Within DFT-r2SCAN, Ti4Fe3Hg2 (I4/mmm) is found to have a formation energy of -0.1 eV/atom.
RhTa7Nb7ReO40 (P1) was studied in r²SCANh, where its formation energy equals -2.7 eV/atom.